Calculated properties

TaPt5(010) surface in No. 65, 11.8 Å film; HSE12; density of electronic states g(E) within roughly 0.2 eV on either side of the Fermi level: 0.450 states/eV per atom
Ti4AuZnC2 in No. 187, Sn_{Zn} defect, 1 in 4; SevenNet-0 (machine-learned potential); energy of substitution: -0.83 eV
Ca2MgSe3(100) surface in No. 71, 6.1 Å film; r²SCAN; surface energy γ: 0.97 J m-2
Sr2H3B5O11 in No. 5, V_{O}^0 defect (site 6 of 6), 42-atom cell; HSE06; computed largest Eg near the Fermi energy: 5.631 eV; computed highest occupied to lowest unoccupied eigenvalue gap: 5.631 eV
InAl5P4Sb2 in No. 156, Se_{Sb} defect (next to 1 Al and 3 In), 1 in 6; r²SCAN; a: 4.029 Å; c-axis length: 20.20 Å; avg. dopant–NN distance (4 neighbors): 2.636 Å; per-atom volume change ΔV/V0: -1.460 %
HgGa2Se2(010) surface in No. 12, 5.6 Å film; GGA-PBEsol; electron affinity χ: 4.44 eV
Ba2TiRuO6 in No. 123, N_{O} defect (next to 2 Ru), 1 in 18; r²SCAN; energy of substitution: 2.36 eV
Ti2SnPtSe8 in No. 12, two-dimensional crystal, 1 layer; r²SCAN+D3(BJ); electron affinity χ: 5.32 eV
SrIrNiSb2, thin (100)-oriented layer, about 11 Å thick (on the ordered crystal's own axes), with Ru for the outermost Ir; GGA-PBEsol; nearest-neighbor distance averaged over all atoms: 2.656 Å; thickness between the outermost atoms: 9.718 Å; distance from a substituent to the closest unsubstituted atom of the slab: 2.551 Å
RbMnI3 in No. 2, V_{I}^0 defect (2-fold site), 30-atom cell; GGA-PBEsol; computed largest Eg near the Fermi energy: 0.969 eV; computed highest occupied to lowest unoccupied eigenvalue gap: 0.670 eV
CaCu2AsSb in P3m1; AM05; density of electronic states g(E) within roughly 0.4 eV on either side of the Fermi level: 0.477 states/eV per atom
gold in No. 229, Zr_{Au} defect, 1 in 32; PET-MAD-S 1.6 (machine-learned potential); energy of substitution: -2.00 eV
Pt2Ge in No. 157, Cd_{Pt} defect (10-fold site), 1 in 18; BEEF-vdW; energy of substitution: 1.16 eV
SrSeO3 in P21/m, (001) surface, 12.5 Å film; PBEsol+D3(BJ); electron affinity χ: 1.88 eV
RbNaHgF6 in No. 149, F_{i}^0 defect, 27-atom cell; r²SCAN; maximum host-atom displacement: 0.793 Å
TeSeO4 in No. 46; GGA-PBEsol; hole effective mass (harmonic mean over directions): 1.291 m0
La4AlSbSeS in P-1; vdW-DF2; density of electronic states g(E) within roughly 0.4 eV on either side of the Fermi level: 0.641 states/eV per atom
rhombohedral BFO, Mo_{Fe} defect, 1 in 6; vdW-DF-C09; total magnetic moment per cell: 2.062 Bohr magnetons; largest on-site spin moment: 3.719 Bohr magnetons
W3MoGeSi7 in No. 44, Nb_{W} defect (next to 1 Ge and 9 Si), 1 in 9; r²SCAN+SOC; density of electronic states g(E) within roughly 0.4 eV on either side of the Fermi level: 0.172 states/eV per atom
TaMo2S6 in Cm, sheet, 1 layer; vdW-DF-cx; work function: 5.79 eV
HfZrS3Se in No. 12, two-dimensional crystal, 5 layers; r²SCAN+D3(BJ); electron affinity χ: 5.30 eV
CaSb3 in C2/m, neutral Sb interstitial, 32-atom cell; optB88-vdW; density of electronic states g(E) within roughly 0.4 eV on either side of the Fermi level: 0.293 states/eV per atom
YAgCuIn(110) surface in No. 216, 7.1 Å film; r²SCAN; surface energy γ: 1.17 J m-2
α-vanadia; r²SCAN; heat of formation: -2.47 eV/atom; vs experiment: formation enthalpy = -1558 kJ/mol, or -2.3064 eV/atom (298 K)